[DFT-PBEsol] Ta3O8 (tantalum oxide) (Pmma): D(E) averaged from about 0.4 eV below to about 0.4 eV above EF = 0.425 states/eV per atom
[GFN1-xTB (tight binding)] cubic MgTi2O4: V/N = 9.2 A^3/atom
[PET-OMat-S (machine-learned potential)] Li3Mg (Fm-3m), on the lattice of Li3Tl: VRH shear modulus G = 7.19 GPa, modulus of elasticity (Hill average) = 19.55 GPa, C11 = 26.73 GPa, C12 = 21.49 GPa, C44 = 13.72 GPa, isotropic Poisson ratio (VRH) = 0.360
[DFT (LDA)] Ti2CoPd2Si4 (titanium cobalt palladium silicide) (P-3m1), +1.6% [11-20] uniaxial strain: D(E) averaged from about 0.2 eV below to about 0.2 eV above EF = 0.567 states/eV per atom, E_strain = 1.821 meV/atom, uniaxial tensile stress (negative in compression) = 2.556 GPa
[DFT-HSE06] ScNiC2 (scandium nickel carbide) (P4/nmm): ΔHf = -0.34 eV atom⁻¹
[DFT-HSE06] intermetallic Li7Ag2 (P-31m): bulk elastic modulus = 23 GPa
[r2SCAN+SOC] Al2B2P3N (P3m1): ΔHf = -0.56 eV atom⁻¹
[MACE-MPA-0 (machine-learned potential)] La2RhIn4Ge2 (lanthanum rhodium indium germanide) (I4/mmm): ΔHf = -0.57 eV atom⁻¹